Computed values

With vdW-DF-cx, we obtain for Hf$_2$TiSe$_6$ (P$\bar{3}$m1) a formation energy per atom of -1.32 eV/atom. Calculations on CuAlF$_4$ (Cmmm) with PET-MAD-S 1.6 (machine-learned potential) (remark: doubtful: it includes the strain energy of another functional's geometry) yield a formation energy per atom of -2.84 eV/atom. With LAK, we obtain for CdGeS$_2$ (I4/mcm) (remark: doubtful: it includes the strain energy of another functional's geometry) a formation energy per atom of -0.21 eV/atom. With WC, we obtain for Ge$_3$SiO$_8$ (Imm2) (remark: doubtful: it includes the strain energy of another functional's geometry) a formation energy per atom of -1.96 eV/atom. With GGA-PBEsol, we obtain for Ca$_2$FeVO$_6$ (P4/mmm) a formation energy per atom of -2.49 eV/atom. Calculations on PtAgRu3 (R3m) with r²SCAN+rVV10 (remark: doubtful: it includes the strain energy of another functional's geometry) yield a formation energy per atom of 0.24 eV/atom. Calculations on NbFeB (P$\bar{6}$2m) with GGA-PBE yield a formation energy per atom of -0.56 eV/atom. Calculations on ScAl3C3 (P63/mmc) with LAK (remark: doubtful: it includes the strain energy of another functional's geometry) yield a formation energy per atom of -0.47 eV/atom. Calculations on TiNi$_2$Al (Fm$\bar{3}$m) with DFT-LDA yield a formation energy per atom of -0.67 eV/atom. With WC, we obtain for TaWN$_2$ (Imm2) (remark: doubtful: it includes the strain energy of another functional's geometry) a formation energy per atom of -1.06 eV/atom. Calculations on AlYSc2O6 (R32) with BLYP (remark: doubtful: it includes the strain energy of another functional's geometry) yield a formation energy per atom of -3.44 eV/atom. With GGA-PBEsol, we obtain for BaAl$_2$HfO$_6$ (I$\bar{4}$2m) a formation energy per atom of -3.02 eV/atom. With PBE+U, we obtain for MgPb$_3$V$_2$O$_9$ (Cm) a formation energy per atom of -2.16 eV/atom. With GGA-PBE, we obtain for Ga$_8$P$_5$As$_3$ (Pm) a formation energy per atom of -0.38 eV/atom. Experimentally, Cu3Si (phase not stated) has a formation enthalpy of -13.6 kJ/mol, or -0.0352 eV/atom. Calculations on tricopper silicide (Cu$_3$Si) (Fm$\bar{3}$m) with GGA-PBEsol yield a formation energy per atom of -0.06 eV/atom. Calculations on CdHg$_3$Se$_2$Te$_2$ (Pm) with GGA-PBEsol yield a formation energy per atom of -0.24 eV/atom.